According to HISS, CaCo2SiGa [I4mm] has a calculated VBM–CBM gap of 0.00 eV.

According to HSE06, Nowotny–Juza MgLiAs has a calculated VBM–CBM gap of 1.96 eV.

At the GLLB-SC level, Al2GaAs3 [I-4m2] (-2% uniaxial strain along [001]) shows a calculated VBM–CBM gap of 2.04 eV.

At the HSEsol level, AlPdPtMg [F-43m] shows a calculated VBM–CBM gap of 0.00 eV.

According to HSE06, CoRuScP2 [I-4m2] has a calculated VBM–CBM gap of 0.00 eV.

At the HSE06 level, Lu2C3N6 [C2/m] shows a calculated VBM–CBM gap of 3.58 eV.

At the r2SCAN-L level, ZnTiZr [P4/nmm] (on the lattice of ZrTiCu) shows a calculated VBM–CBM gap of 0.00 eV.

At the PBEsol level, Si4CGe3 [Amm2] (at 9 GPa) shows a calculated VBM–CBM gap of 0.00 eV.

At the HSEsol level, MnMgTeO6 [P312] (remark: not the ground state) shows a calculated VBM–CBM gap of 3.89 eV.

At the mBEEF level, TlKH2F4 [I422] shows a calculated VBM–CBM gap of 5.21 eV.

According to PBE0, SnS [Cmc21] (at 2 GPa) has a calculated VBM–CBM gap of 1.60 eV. Measurements on SnS (herzenbergite, Pnma) at ambient pressure find a band gap of 1.1 eV (indirect).

At the LDA level, CdHg4Se2Te3 [Imm2] (-0.5% biaxial strain in the (010) plane) shows a calculated VBM–CBM gap of 0.00 eV.